Calculated properties

We ran DFT-r2SCAN on YCuOSe in P4/nmm and found that its rate of change of the band gap with pressure is 55.9 meV/GPa, its calculated slope of E_g versus the natural logarithm of volume is -4.96 eV, its calculated hydrostatic deformation potential of the lowest direct gap (dE/d ln V) is -4.96 eV and its bulk modulus (K) is 88.8 GPa.